{"formula": "S", "sg": "P3121", "case": "+1.5% biaxial strain in the (0001) plane", "xc": "PBE+D3(BJ)", "out-of-plane strain ε⊥ for the (0001) orientation [%]": -0.247}
{"formula": "La3AgGeS7", "sg": "P6_3", "xc": "r²SCAN", "effective mass of electrons [mₑ]": 1.01}
{"formula": "ordered Ge0.25Si0.75O2", "sg": "Pmmm", "case": "-1.5% strain applied along the [001] axis", "xc": "GGA-PBE", "V/N [Å³/atom]": 8.5}
{"formula": "WSTe", "sg": "R3m", "xc": "rev-vdW-DF2", "calculated smallest direct gap [eV]": 1.558}